DFT results

| formula | symmetry | system | theory | result |
|---|---|---|---|---|
| Pd2Au5Ga | Pbam, no. 55 | - | r2SCAN meta-GGA | number of electrons in occupied 4d states per Pd atom 9.4; palladium 4d band centre (filled states only, Fermi level at zero) -2.73 eV; number of electrons in occupied 5d states per Au atom 9.7; gold 5d band centre (filled states only, Fermi level at zero) -4.36 eV; number of electrons in occupied 4s states per Ga atom 1.3; gallium 4s band centre (filled states only, Fermi level at zero) -6.82 eV |
| Tl3TmBi2Se6 | C2/m, no. 12 | - | r2SCAN+rVV10 | number of electrons in occupied 6p states per Bi atom 2.3; number of electrons in occupied 4p states per Se atom 4.6; DOS-weighted average of E − E_VBM over occupied Se 4p states -2.43 eV |
| BaAu2Ge2 | I4/mmm, no. 139 | - | r2SCAN meta-GGA | number of electrons in occupied 4p states per Ge atom 3.2; germanium 4p band centre (filled states only, Fermi level at zero) -3.06 eV |
| Ca3BiO6 | R-3, no. 148 | - | r2SCAN meta-GGA | number of electrons in occupied 6s states per Bi atom 0.9; bismuth 6s band centre (filled states only, Fermi level at zero) -7.88 eV; number of electrons in occupied 6p states per Bi atom 1.1; bismuth 6p band centre (filled states only, Fermi level at zero) -3.25 eV; number of electrons in occupied 2p states per O atom 5.1; oxygen 2p band centre (filled states only, Fermi level at zero) -1.26 eV |
| SrCa2SnBr8 | P2/m, no. 10 | - | r2SCAN+rVV10 | V/N 33.9 A^3/atom |
| monazite-type bismuth phosphate | - | - | r2SCAN meta-GGA | stiffness matrix element C44 54.5 GPa; stiffness matrix element C55 43.1 GPa; stiffness matrix element C66 42.4 GPa; stiffness matrix element C15 -1.5 GPa; stiffness matrix element C25 -20.3 GPa; stiffness matrix element C35 -15.7 GPa |
| La2PtAuZn4 | Amm2 | - | r2SCAN meta-GGA | Bader volume averaged over La sites 21.7 Å3; Bader volume averaged over Pt sites 25.3 Å3; Bader volume averaged over Au sites 24.9 Å3; Bader volume averaged over Zn sites 16.9 Å3 |
| C30H26N4S4 | P-1, no. 2 | - | r2SCAN+rVV10 shifted to the HSE06 gap | absorption threshold for vertical transitions at α = 1 μm⁻¹ 4.03 eV; calculated onset energy in excess of the band gap Eg 0.10 eV; absorption threshold for vertical transitions at α = 10 μm⁻¹ 4.10 eV; linear absorption coefficient (direct transitions, 589 nm) 0.00 per μm; photovoltaic efficiency limit of a 0.5 μm film from direct optical transitions 0.0 % |
| MnPdTe3 | Pm, no. 6 | - | r2SCAN+rVV10 | total magnetic moment per atom 0.67 μB per atom |
| TiRh6Ge | P4/mmm, no. 123 | - | r2SCAN meta-GGA | Ti 3d projected DOS at the Fermi level (states/eV per Ti atom) 0.24; Rh 4d projected DOS at the Fermi level (states/eV per Rh atom) 0.58; Ge 4s projected DOS at the Fermi level (states/eV per Ge atom) 0.057; Ge 4p projected DOS at the Fermi level (states/eV per Ge atom) 0.096 |
| BaPt2In | P63/mmc, no. 194 | - | r2SCAN meta-GGA | V/N 26.1 A^3/atom |
| LiSr4Ag3 | Pmm2 | - | r2SCAN meta-GGA | VLT (10 nm film) 53 %; hyperbolic bandwidth 0.00 eV; ⟨ε2^inter⟩ (800–2500 nm) 31 |
| Tl2ZnSnF6 | R-3, no. 148 | Mössbauer hyperfine parameters of 119Sn | r2SCAN meta-GGA | isomer shift (IS) at the Sn site relative to CaSnO3 or SnO2 4.45 mm/s; quadrupole splitting ΔEQ of Sn -0.19 mm/s; electric field gradient Vzz at Sn 2.25 ×10²¹ V/m²; asymmetry parameter of the electric field gradient at Sn 0.00 |
| Y3Se2S | Immm, no. 71 | - | r2SCAN meta-GGA | Bader volume averaged over Y sites 15.9 Å3; Bader volume averaged over Se sites 31.2 Å3; Bader volume averaged over S sites 27.8 Å3 |
| Y6GeC2S3 | C2/m | - | r2SCAN meta-GGA | L* value 63; a* value 0.00; b* coordinate in CIELAB colour space 6; C*ab 6 |
| Ti5TaPt2 | P-4m2, no. 115 | - | r2SCAN meta-GGA | Ti 3d projected DOS at the Fermi level (states/eV per Ti atom) 0.78; Ta 5d projected DOS at the Fermi level (states/eV per Ta atom) 0.69; Pt 5d projected DOS at the Fermi level (states/eV per Pt atom) 0.20 |